* monoclinic CeF8Pb2 (space group C2/m): r²SCAN+rVV10 minimum Ce–F interatomic distance 2.19 Å, minimum Pb–F interatomic distance 2.35 Å
* orthorhombic AuNb3Ta4 (space group Pmmm): DFT (r2SCAN) minimum Ta–Nb interatomic distance 2.78 Å, minimum Ta–Au interatomic distance 2.85 Å
* Fe4Ni15Al (space group P4/mmm): DFT (r2SCAN) minimum Fe–Ni interatomic distance 2.46 Å, shortest Ni–Ni bond length 2.48 Å, minimum Ni–Al interatomic distance 2.49 Å
* Ca2AcUO6 (space group R3): r²SCAN+U minimum U–O interatomic distance 2.17 Å, minimum Ca–O interatomic distance 2.30 Å, minimum Ac–O interatomic distance 2.44 Å
* FrIn5S8 (space group C2/m): DFT (r2SCAN) minimum In–S interatomic distance 2.49 Å, minimum Fr–S interatomic distance 3.57 Å
* Zr3TiCo3 (space group C2/m): DFT (r2SCAN) minimum Ti–Co interatomic distance 2.30 Å, shortest Co–Co bond length 2.31 Å, minimum Zr–Co interatomic distance 2.62 Å
* Ni3Pt (space group P63/mmc): DFT (r2SCAN) shortest Ni–Ni bond length 2.52 Å, minimum Ni–Pt interatomic distance 2.57 Å
* tetragonal InMg2Sn2 (space group P4/mbm): DFT (r2SCAN) minimum Mg–Sn interatomic distance 3.01 Å, shortest In–In bond length 3.19 Å
* K3YTe2O9 (space group P63/mmc): DFT (r2SCAN) minimum Te–O interatomic distance 1.87 Å, minimum Y–O interatomic distance 2.23 Å, minimum K–O interatomic distance 2.89 Å
* NaTlZrCl6 (space group P-31c): r²SCAN+rVV10 minimum Zr–Cl interatomic distance 2.48 Å, minimum Na–Cl interatomic distance 2.76 Å, minimum Tl–Cl interatomic distance 3.14 Å
* tetragonal CoGa5Ru4 (space group P4/mmm): DFT (r2SCAN) minimum Co–Ga interatomic distance 2.53 Å, minimum Ru–Ga interatomic distance 2.57 Å
* monoclinic GaGe4Ni2Y4 (space group C2/m): DFT (r2SCAN) minimum Ni–Ge interatomic distance 2.36 Å, minimum Ga–Ge interatomic distance 2.77 Å, minimum Y–Ge interatomic distance 2.88 Å
* hexagonal GeHf2V3 (space group P6_3/mmc): DFT (r2SCAN) shortest V–V bond length 2.46 Å, minimum V–Ge interatomic distance 2.65 Å, minimum Hf–V interatomic distance 2.97 Å
* triclinic AgAs3H2O9 (space group P-1): DFT (r2SCAN) minimum H–O interatomic distance 0.98 Å, minimum As–O interatomic distance 1.63 Å, minimum Ag–O interatomic distance 2.34 Å
* triclinic CoK4Mo4O15 (space group P-1): r²SCAN+U minimum Mo–O interatomic distance 1.73 Å, minimum Co–O interatomic distance 2.07 Å, minimum K–O interatomic distance 2.62 Å
* triclinic C15H10Br2ClHgN3O (space group P-1): r²SCAN+rVV10 minimum N–H interatomic distance 1.02 Å, minimum C–H interatomic distance 1.08 Å, minimum C–O interatomic distance 1.23 Å, minimum C–N interatomic distance 1.32 Å, shortest C–C bond length 1.37 Å, minimum C–Cl interatomic distance 1.74 Å